With r2SCAN+rVV10, we obtain for a Cl atom (in Cl3Zr; bonded to Zr, and to Ge of the surface) of the adsorbed product of the step ZrCl4 → ZrCl3* + Cl* on bare (100)-oriented germanium surface with asymmetric dimers in a primitive (2×2) pattern (coverage 0.78 per nm²) (remark: the product may have lower forms) a d_Cl-Zr of 2.72 angstrom, a distance from adsorbate Cl to the bonded surface Ge atom of 2.38 angstrom and a height relative to the topmost heavy atom of the surface before adsorption of 1.6 angstrom.
Calculations on a Cl atom (bonded to Zr; one of 2 alike) of intact adsorbed ZrCl4 on fluorinated monoclinic HfO2(001), with 7.6 bridging F per nm² (coverage 0.95 per nm²) with r2SCAN+rVV10 (remark: one of several forms of this termination; the surface is metastable, as it has a lower form) yield a d_Cl-Zr of 2.34 angstrom and a height relative to the topmost heavy atom of the surface before adsorption of 3.1 angstrom.